isolated (10-11)-oriented La2O3 film with 6 cation layers, taken from the hexagonal P-3m1 structure, 2×1 slab with H2O adsorbed on both sides, 3 per 55 Å² on each, indexed to a 3.9 × 3.9 × 6.1 Å cell by r²SCAN+rVV10 (remark: not checked against measurements) -> longitudinal surface stress along the 7.86 Å edge of the surface cell (negative if compressive) 0.80 N/m, diagonal component of the surface stress tensor perpendicular to the 7.86 Å lattice vector (tension taken as positive) -0.13 N/m, absolute shear surface stress along the 7.86 Å lattice vector 0.04 N/m